Simulation summary

When the reaction O(surface) + Cl2(g) → 2 Cl(surface) + 1/2 O2(g) on NiO(100) from a bare start, with 0.7 O per nm² substituted, each by 2 Cl (simulation cell with a 1.38 nm² cross-section parallel to the surface) is calculated with rev-vdW-DF2//r2SCAN+rVV10 (remark: not checked against measurements), the ΔE<sub>r</sub> averaged over coverage from 0 to this value is -0.78 eV.
When the reaction H(g) → H(surface) on clean NiAl(110) surface after uptake of 17.3 H atoms/nm² (simulation cell with a 0.92 nm² cross-section parallel to the surface) is calculated with r2SCAN+rVV10 (remark: this method missed its lab check), the ΔE<sub>r</sub> averaged over coverage from 0 to this value is -2.56 eV.
When the reaction HBr(g) → Br(surface) + 1/2 H2(g) on initially bare Cu(111), after adsorbing 9.1 Br per nm² (0.66 nm² cell) is calculated with rev-vdW-DF2//r2SCAN+rVV10 (remark: r2SCAN+rVV10 missed its lab check; a rebuilt layer, which a real surface needn't reach), the ΔE<sub>r</sub> averaged over coverage from 0 to this value is -0.87 eV.
When the reaction N(g) → N(surface) on N-covered Ru(0001) at a coverage of 7.9 N atoms/nm², starting from the clean surface (simulation cell with a 0.76 nm² cross-section parallel to the surface) is calculated with rev-vdW-DF2//r2SCAN+rVV10 (remark: r2SCAN+rVV10 missed its lab check), the ΔE<sub>r</sub> averaged over coverage from 0 to this value is -5.84 eV.
When the reaction NH2(surface) + HF(g) → F(surface) + NH3(g) on rearranged form of amorphous Si3N4 with NH2 and NH, after replacing 1.7 NH2 per nm² by F (1.16 nm² cell) is calculated with rev-vdW-DF2//r2SCAN+rVV10 (remark: not checked against measurements; its edge-sharing tetrahedra may be unusually reactive; one patch of a glass that a learned potential made), the ΔE<sub>r</sub> averaged over coverage from 0 to this value is -0.95 eV and the incremental reaction energy, averaged from 0.9 per nm² up to this coverage is -0.89 eV.
We ran rev-vdW-DF2//r2SCAN+rVV10 on the reaction 1/2 Cl2(g) → Cl(surface) on Cl-covered Ir(111) at a coverage of 5.2 Cl atoms/nm², starting from the clean surface (simulation cell with a 0.76 nm² cross-section parallel to the surface) (remark: r2SCAN+rVV10 missed its lab check) and found that its ΔE<sub>r</sub> averaged over coverage from 0 to this value is -1.68 eV and its incremental reaction energy, averaged from 3.9 per nm² up to this coverage is -1.58 eV.
We ran RPBE//r2SCAN+rVV10 on the reaction HF(g) → HF(surface, split or whole) on β-Ga<sub>2</sub>O<sub>3</sub>(010) prehydroxylated to 5.8 terminal and 5.8 bridging OH per nm² and then covered with 1.5 adsorbed HF per nm² (simulation cell with a 1.37 nm² cross-section parallel to the surface) (remark: not checked against measurements) and found that its ΔE<sub>r</sub> averaged over coverage from 0 to this value is -0.74 eV and its incremental reaction energy, averaged from 0.7 per nm² up to this coverage is -0.71 eV.
When the reaction I(g) → I(surface) on I-covered Pt(111) at a coverage of 1.2 I atoms/nm², starting from the clean surface (simulation cell with a 0.80 nm² cross-section parallel to the surface) is calculated with rev-vdW-DF2//r2SCAN+rVV10 (remark: r2SCAN+rVV10 missed its lab check; r2SCAN+rVV10's magnetism here may be an artefact), the ΔE<sub>r</sub> averaged over coverage from 0 to this value is -2.95 eV.